First-principles data

When a sheet of ZrVTe4 [P2/m] (1 layer) is calculated with HSE06+D3(BJ), the work function φ is 5.4 eV.

We ran HISS on the (100) surface of TiMoVO6 [P42nm] (4.7 Å film) (remark: doubtful: this k-mesh is coarse for a metal) and found that its work function φ is 5.4 eV.

When the (101) surface of tetragonal Cr2CoB2 [P4/mbm] (9.1-Å-thick slab) is calculated with r2SCAN, the work function φ is 4.1 eV.

We ran HISS on a (110) thin film of CaZnIn4 (~13 Å thick, indexed on the ordered crystal's axes, outermost Ca replaced by Li) and found that its work function φ is 4.1 eV.